First-principles data

According to r²SCAN+rVV10, tetragonal P42/nmc HfO2 with Mg and Mo substituting 3.12% and 3.12% of the cations, respectively (unstressed, disorder represented by a single Hf30MgMoO64 quasirandom cell) has an average effective coordination number of O of 3.2 and an average bond distance of O to its bonded neighbors of 2.113 angstrom.

According to r²SCAN+rVV10, tetragonal P42/nmc HfO2 with Sr and Mo substituting 6.25% and 6.25% of the cations, respectively (unstressed, disorder represented by a single Hf28Sr2Mo2O64 quasirandom cell) (remark: the tetragonal cell is distorted, and is tetragonal only on average) has an average effective coordination number of O of 3.1 and an average bond distance of O to its bonded neighbors of 2.103 angstrom.

At the r²SCAN+rVV10 level, rock salt Zn0.67Mg0.33O with Ca on 8.33% of the cation sites (stress-free, one quasi-random Zn28Mg16Ca4O48 cell) shows an average effective coordination number of O of 5.9 and an average bond distance of O to its bonded neighbors of 2.134 angstrom.

According to r²SCAN+rVV10, polar orthorhombic (Pca21) ZrO2 with Ca on 6.25% of the cation sites and Nb on 12.5% of the cation sites (stress-free, one quasi-random Zr26Nb4Ca2O64 cell) has an average effective coordination number of O of 3.3 and an average bond distance of O to its bonded neighbors of 2.128 angstrom.

At the r²SCAN+rVV10 level, vacancy-compensated Ga-doped Zn0.67Mg0.33O in the layered hexagonal phase, kept flat, with 8.33% Ga and 4.17% vacancies per cation site (unstressed, disorder represented by a single Zn26Mg16Ga4O48 quasirandom cell) shows an average effective coordination number of O of 4.4 and an average bond distance of O to its bonded neighbors of 2.013 angstrom.

At the r²SCAN+rVV10 level, HfO2 in the orthorhombic Pbcn structure with 3.12% Si and 3.12% Sn substitution on the cation sublattice (unstressed, disorder represented by a single Hf30SiSnO64 quasirandom cell) shows an average effective coordination number of O of 2.9 and an average bond distance of O to its bonded neighbors of 2.065 angstrom.

According to r²SCAN+rVV10, polar orthorhombic (Pca21) Hf0.5Zr0.5O2 with Ba on 3.12% of the cation sites and compensating vacancies on 1.56% of the O sites (Zr16Hf15BaO63 SQS supercell, one configuration, matched to the polar phase's (111) plane at 0% biaxial strain, own lowest-energy orientation) has an average effective coordination number of O of 3.3 and an average bond distance of O to its bonded neighbors of 2.136 angstrom.

At the r²SCAN+rVV10 level, the antipolar Pbca phase of HfO2 with Sr and W substituted on 3.12% and 3.12% of the cation sites, respectively (unstressed, disorder represented by a single Hf30SrWO64 quasirandom cell) shows an average effective coordination number of O of 3.4 and an average bond distance of O to its bonded neighbors of 2.125 angstrom.

At the r²SCAN+rVV10 level, Sn:Hf0.5Zr0.5O2 in the non-polar Pbcn phase, 6.25% Sn on cation sites (Hf15Zr15Sn2O64 SQS supercell, one configuration, matched to the polar phase's (001) plane at -2% biaxial strain, own lowest-energy orientation) shows an average effective coordination number of O of 2.9 and an average bond distance of O to its bonded neighbors of 2.081 angstrom.

According to r²SCAN+rVV10, polar orthorhombic (Pca21) Hf0.5Zr0.5O2 with Y on 3.12% of the cation sites and F on 1.56% of the anion sites (stress-free, one quasi-random Zr16Hf15YO63F cell) has an average effective coordination number of O of 3.4, an average bond distance of O to its bonded neighbors of 2.140 angstrom, an average effective coordination number of F of 3.0 and an average bond distance of F to its bonded neighbors of 2.209 angstrom.

According to r²SCAN+rVV10, antipolar orthorhombic (Pbca) Hf0.5Zr0.5O2 with La on 12.5% of the cation sites and compensating vacancies on 3.12% of the O sites (clamped to the polar phase's (111) plane at -2% biaxial strain, in its own lowest orientation, one quasi-random Hf14Zr14La4O62 cell) has an average effective coordination number of O of 3.2 and an average bond distance of O to its bonded neighbors of 2.134 angstrom.

According to r²SCAN+rVV10, P42/nmc-phase ZrO2 with 3.12% Y and 3.12% Gd cation substitution, compensated by vacancies on 1.56% of the O sites (unstressed, disorder represented by a single Zr30YGdO63 quasirandom cell) has an average effective coordination number of O of 3.4 and an average bond distance of O to its bonded neighbors of 2.167 angstrom.

At the r²SCAN+rVV10 level, non-polar orthorhombic (Pbcn) HfO2 with Y on 6.25% of the cation sites and Mo on 3.12% of the cation sites (stress-free, one quasi-random Hf29Y2MoO64 cell) shows an average effective coordination number of O of 2.8 and an average bond distance of O to its bonded neighbors of 2.073 angstrom.

At the r²SCAN+rVV10 level, rock salt ZnO with Na on 8.33% of the cation sites and In on 8.33% of the cation sites (stress-free, one quasi-random Zn40Na4In4O48 cell) shows an average effective coordination number of O of 5.8 and an average bond distance of O to its bonded neighbors of 2.144 angstrom.

According to r²SCAN+rVV10, sulfur-substituted Zn0.67Mg0.33O in the wurtzite structure at an anion-site concentration of 8.33% (unstressed, disorder represented by a single Zn32Mg16O44S4 quasirandom cell) has an average effective coordination number of O of 4.0 and an average bond distance of O to its bonded neighbors of 1.976 angstrom.